Simulation summary

| crystal | case | method | remark | result |
|---|---|---|---|---|
| SrTiO3–CaTiO3 perovskite superlattice with (001) orientation | 3 and 1 cation planes in turn, stress-free, space group Pmc21, pseudocubic axes a ≤ b, single domain at 0 K and fixed strain | r²SCAN+rVV10 with PBEsol's Born charges and ε∞ | this method missed its lab check; the cell is polar, so this may be a frozen ferroelectric's response; omits the quantum motion that keeps real SrTiO3 non-polar | out-of-plane dielectric constant between fields of ±1 MV/cm 191; change in cross-plane polarization from 0 to 1 MV/cm 16.85 μC/cm2; energy storage density (ESD) for a cross-plane field of 1 MV/cm 6.14 J/cm³ |
| CaTiO3 (perovskite, 8 f.u.) with Na-for-Ca substitution (×2) and O vacancy (×1) | lowest-energy configuration found, zero stress, space group P1, pseudocubic axes a ≤ b ≤ c, single-domain response at 0 K and constant strain | LDA | the same calculation in r2SCAN+rVV10 missed its lab check; the perovskite cell's tilts and polarity may come from its cation order; seems to include a switch that may be irreversible; the cell is polar, so this may be a frozen ferroelectric's response; r2SCAN+rVV10 overestimates undoped CaTiO3's permittivity | secant permittivity along c between ±1 MV/cm 128; field-induced polarization at 1 MV/cm along c (stiffer field polarity) 8.96 μC/cm2; electrostatic energy density stored under a c-axis field of 1 MV/cm in the stiffer sense 3.87 J/cm³; polarization change ΔP from 0 to 1 MV/cm along the softer of the ±c directions 13.49 μC/cm2; dielectric energy storage density at 1 MV/cm along the more polarizable of the +c and −c directions 4.04 J/cm³ |
| V-substituted anatase TiO2 with 4 of the Ti atoms replaced and 1 removed in every 16 formula units | lowest-energy configuration found, relaxed to zero stress, space group C2, parent anatase axes with a ≤ b, single domain at 0 K and constant strain | PBEsol | the same calculation in r2SCAN+rVV10 missed its lab check; the cell is polar, so this may be a frozen ferroelectric's response | dielectric constant along b between fields of ±1 MV/cm 81.6; field-induced polarization at 1 MV/cm along the b axis, for the stiffer field polarity 6.15 μC/cm2; ESD at 1 MV/cm along b (stiffer bias polarity) 2.79 J/cm³; change in polarization on applying 1 MV/cm along the softer of the ±b directions 8.12 μC/cm2; ESD at 1 MV/cm along b (softer bias polarity) 2.67 J/cm³ |
| (La, Al) co-doped Ruddlesden-Popper Sr5Ti4O13 (1 La on Sr sites and 1 Al on Ti sites per 2 formula units) | lowest-energy arrangement found, stress-free relaxation, SG C2, a ≤ b per the ideal Ruddlesden-Popper cell, single domain at 0 K with strain fixed | LDA | the same calculation in r2SCAN+rVV10 missed its lab check; functionals disagree on whether it's polar; the cell is polar, so this may be a frozen ferroelectric's response; its symmetry isn't settled | relative permittivity ε_r in the a direction from the D–E chord between ±1 MV/cm 106; electric-field-induced polarisation in the a direction at 1 MV/cm 9.29 μC/cm2; capacitive energy density at an a-axis electric field of 1 MV/cm 3.97 J/cm³ |
| a (001) superlattice of perovskite BaTiO3 and BaSnO3 | 3 and 1 cation planes in turn, stress-free, space group Amm2, pseudocubic axes a ≤ b, single domain at 0 K and fixed strain | r²SCAN+rVV10 with PBEsol's Born charges and ε∞ | this method missed its lab check; the cell is polar, so this may be a frozen ferroelectric's response | out-of-plane dielectric constant between fields of ±1 MV/cm 48.2; change in cross-plane polarization from 0 to 1 MV/cm 4.18 μC/cm2; energy storage density (ESD) for a cross-plane field of 1 MV/cm 2.07 J/cm³ |
| La–K co-substituted CaTiO3 perovskite, 1 La + 1 K on Ca sites in a 8-f.u. cell | lowest arrangement found, stress-free, space group R3, pseudocubic axes a ≤ b ≤ c, single domain at 0 K and fixed strain | r²SCAN+rVV10 with PBEsol's Born charges and ε∞ | this method missed its lab check; the perovskite cell's tilts and polarity may come from its cation order; seems to include a switch that may be irreversible; the cell is polar, so this may be a frozen ferroelectric's response; r2SCAN+rVV10 overestimates undoped CaTiO3's permittivity | secant permittivity along c between ±1 MV/cm 329; field-induced polarization at 1 MV/cm along c (stiffer field polarity) 8.56 μC/cm2; electrostatic energy density stored under a c-axis field of 1 MV/cm in the stiffer sense 3.82 J/cm³; polarization change ΔP from 0 to 1 MV/cm along the softer of the ±c directions 49.50 μC/cm2; dielectric energy storage density at 1 MV/cm along the more polarizable of the +c and −c directions 3.72 J/cm³ |
| rock-salt MgO with 1 B for Mg and 1 Li for Mg in 16 formula units | lowest arrangement found, stress-free, space group Cm, pseudocubic axes a ≤ b ≤ c, single domain at 0 K and fixed strain | PBEsol | not checked against measurements; r2SCAN+rVV10 misses the rise in permittivity seen in real (Be,Mg)O films | secant permittivity along c between ±1 MV/cm 10.8; induced polarization ΔP_c (E ∥ c, 1 MV/cm) 0.87 μC/cm2; stored energy density ∫E dP from 0 to 1 MV/cm along c 0.43 J/cm³ |
| Zn-doped SrZrO3 perovskite (1 Zn replacing Sr per 8 f.u.) | zero stress, Pm, pseudocubic a ≤ b ≤ c, monodomain, 0 K, clamped | LDA | not checked against measurements | relative permittivity ε_r in the a direction from the D–E chord between ±1 MV/cm 29.0; electric-field-induced polarisation in the a direction at 1 MV/cm 2.48 μC/cm2; capacitive energy density at an a-axis electric field of 1 MV/cm 1.24 J/cm³ |
| (Ca, Hf) co-substituted perovskite SrTiO3 (6 Ca on Sr sites and 6 Hf on Ti sites per 8 formula units) | constant-strain, single-domain values at 0 K for one stress-free quasirandom P1 structure, pseudocubic axes ordered a ≤ b ≤ c | PBEsol | not checked against measurements; the perovskite cell's tilts and polarity may come from its cation order; the cell is polar, so this may be a frozen ferroelectric's response; omits the quantum motion that keeps real SrTiO3 non-polar | relative permittivity ε_r in the a direction from the D–E chord between ±1 MV/cm 55.6; induced polarization along the a axis at 1 MV/cm for the stiffer field polarity 4.61 μC/cm2; a-axis stored energy density U at 1 MV/cm for the stiffer polarity 2.25 J/cm³; induced polarization along the a axis at 1 MV/cm for the softer field polarity 5.05 μC/cm2; stored energy density at 1 MV/cm along a (softer field polarity) 2.53 J/cm³ |